First-principles data

Q: What does r2SCAN give for wakefieldite (YVO4) (remark: the highest of several in any direction)?
A: The zone-center LO phonon frequency is 969 cm-1.

Task: estimate the LDA result for stibnite Sb2S3 (remark: the highest of several in any direction).
Answer: zone-center LO phonon frequency 323 cm-1

Q: What does PBE0 give for ilmenite NiTiO3 in R-3 (remark: the highest of several in any direction)?
A: The zone-center LO phonon frequency is 796 cm-1.

Q: What does HSE06+D3 give for tetragonal BiOCl in P4/nmm (remark: the highest of several in any direction)?
A: The zone-center LO phonon frequency is 564 cm-1.

Q: What does PBEsol+U, on the crystal relaxed again in that give for 3R-CuCrO2 (remark: the highest of several in any direction)?
A: The zone-center LO phonon frequency is 755 cm-1.

Task: estimate the revPBE+D3 result for cubic perovskite SrTiO3 (remark: the highest of several).
Answer: zone-center LO phonon frequency 761 cm-1

Q: What does revPBE+D3 give for wurtzite AlN (remark: the highest of several in any direction)?
A: The zone-center LO phonon frequency is 914 cm-1.
In the lab, it shows a zone-centre LO phonon of 912 cm⁻¹ (hexagonal, single crystal, E1, infrared spectroscopy).

Q: What does revPBE+D3 give for xenotime YPO4 (remark: the highest of several in any direction)?
A: The zone-center LO phonon frequency is 1152 cm-1.

Task: estimate the PBE result for rock-salt EuS in Fm-3m (remark: the same as its TO mode, since it is a metal in this method).
Answer: zone-center LO phonon frequency 196 cm-1
Measurements on EuS (Fm-3m) find a zone-centre LO phonon of 33 meV, or 266 cm⁻¹ (approximate value).

Task: estimate the vdW-DF2 result for rock-salt AgF (remark: the same as its TO mode, since it is a metal in this method).
Answer: zone-center LO phonon frequency 158 cm-1
In experiments on AgF (Fm-3m), the zone-centre LO phonon is 9.6 THz (NaCl structure).

Q: What does r²SCAN+D3 give for Ta3N5 in Cmcm (remark: the highest of several in any direction)?
A: The zone-center LO phonon frequency is 964 cm-1.

Task: estimate the LDA result for Mg3Al2Si3O12 in Ia-3d (remark: the highest of several).
Answer: zone-center LO phonon frequency 1052 cm-1

Q: What does revTPSS give for CdO in Fm-3m (remark: the same as its TO mode, since it is a metal in this method)?
A: The zone-center LO phonon frequency is 268 cm-1.
In experiments on it, the zone-centre LO phonon is 527 cm⁻¹ (cubic).

Q: What does r2SCAN give for 2H-WSe2 in P63/mmc (remark: the highest of several in any direction)?
A: The zone-center LO phonon frequency is 307 cm-1.

Task: estimate the BLYP result for scheelite-type BaMoO4 in I41/a (remark: the highest of several in any direction).
Answer: zone-center LO phonon frequency 863 cm-1

Q: What does HSE06 give for double perovskite Cs2NaFeCl6 in Fm-3m (remark: the highest of several)?
A: The zone-center LO phonon frequency is 292 cm-1.

Task: estimate the PBEsol result for KTaO3 in Pm-3m (remark: the highest of several).
Answer: zone-center LO phonon frequency 789 cm-1

Q: What does r²SCAN+rVV10 give for WOCl4 in I4 (remark: the highest of several in any direction)?
A: The zone-center LO phonon frequency is 919 cm-1.

Q: What does RPBE give for monoclinic Ga2S3 in Cc (remark: the highest of several in any direction)?
A: The zone-center LO phonon frequency is 403 cm-1.
Experiment gives Ga2S3 (γ, F-43m) a zone-centre LO phonon of 10.8 THz (298 K, infrared reflectivity).

Task: estimate the BLYP result for orthorhombic Al2W3O12 (remark: the highest of several in any direction).
Answer: zone-center LO phonon frequency 998 cm-1

Q: What does PBE give for chalcostibite CuSbS2 (remark: the highest of several in any direction)?
A: The zone-center LO phonon frequency is 323 cm-1.

Task: estimate the HSEsol result for BiCu3S3 in P212121 (remark: the highest of several in any direction).
Answer: zone-center LO phonon frequency 358 cm-1

Q: What does r²SCAN+rVV10 give for 1T-ZrS2 (remark: the highest of several in any direction)?
A: The zone-center LO phonon frequency is 350 cm-1.

Task: estimate the r2SCAN result for beta-Bi2Mo2O9 (remark: the highest of several in any direction).
Answer: zone-center LO phonon frequency 925 cm-1

Q: What does HSE06 give for w-InN (remark: the highest of several in any direction)?
A: The zone-center LO phonon frequency is 611 cm-1.
Experimentally, it has a zone-centre LO phonon of 593 cm⁻¹ (wurtzite, 300 K, E1, Raman scattering).

Task: estimate the HSE06+D3 result for orthorhombic YFeO3 in Pnma (remark: the highest of several in any direction).
Answer: zone-center LO phonon frequency 685 cm-1

Task: estimate the PBEsol+U, on the crystal relaxed again in that, with a U of 3.5 eV on Fe result for magnetite (Fe3O4) in Fd-3m (remark: the highest of several).
Answer: zone-center LO phonon frequency 653 cm-1

Q: What does r2SCAN give for TbPO4 in I41/amd (remark: the highest of several in any direction)?
A: The zone-center LO phonon frequency is 1179 cm-1.

Q: What does revPBE give for tetragonal BaWO4 (remark: the highest of several in any direction)?
A: The zone-center LO phonon frequency is 859 cm-1.

Task: estimate the BLYP result for ZnWO4 in P2/c (remark: the highest of several in any direction).
Answer: zone-center LO phonon frequency 842 cm-1

Task: estimate the PBEsol result for calomel (HgCl) (remark: the highest of several in any direction).
Answer: zone-center LO phonon frequency 280 cm-1

Q: What does BLYP give for Li3NiCoMnO6 in C2 (remark: the highest of several in any direction)?
A: The zone-center LO phonon frequency is 592 cm-1.